First-principles data

[r²SCAN] N2 Na1 O2 Sc2 Zr1 (space group R-3m, rhombohedral), NM calculation: bulk modulus = 155 GPa
[r²SCAN] Ga4 O7 Sn1 (space group Pmn21, orthorhombic): bulk modulus = 43 GPa
[r²SCAN] B5 Li1 Ta4 (space group Cmcm, orthorhombic): bulk modulus = 221 GPa
[r²SCAN] Ag15 Al7 B8 Gd1 H1 O32 (space group P1, triclinic): bulk modulus = 135 GPa